Computed values

* NpSn3 (P4/mmm), +1% biaxial strain in the (100) plane: HISS net magnetic moment μ 0.00 μ_B/atom
* Mn₃P (I4̄, #82): DFT-HSE06 net magnetic moment μ 2.26 μ_B/atom
* ScFe₅ (P6/mmm, #191): DFT-r2SCAN net magnetic moment μ 1.96 μ_B/atom
* ThCr2Si2-type SmCo₂P₂: BEEF-vdW net magnetic moment μ 1.43 μ_B/atom
* Mn₄ZrFe₅ (P4/mmm, #123), under 6 GPa: r2SCAN+rVV10 net magnetic moment μ 1.53 μ_B/atom
* Ti₂FeIrCo₂Al₂ (P4̄m2, #115): DFT-PBEsol net magnetic moment μ 0.12 μ_B/atom
* VGaF₃ (Pm3̄m, #221), biaxial ε∥ = -2%, (001) plane: PBEsol+U net magnetic moment μ 0.00 μ_B/atom
* rutile vanadium dioxide (P4₂/mnm, #136), udud magnetic order: DFT-r2SCAN net magnetic moment μ 0.00 μ_B/atom